Simulation summary

crystal & space group & theory & electronic DOS at the Fermi energy [per eV per atom] \\
\hline
YPd4 & Imma & r2SCAN & 0.51 \\